Calculated properties

formula	theory	remark	shortest distance to an Ta atom at the most stable adsorption site [Å]	height h at the preferred adsorption site, above the top atom of the clean surface [Å]	Bader charge at the preferred adsorption site [e]	absolute value of the Hirshfeld-projected spin moment on the adatom, most stable site [Bohr magnetons]
single Co adatom on Ta(110) with Pd in a quarter of its top layer	r2SCAN+rVV10	functionals disagree on its spin; the added element's arrangement is assumed	2.41	1.50	-0.38	1.80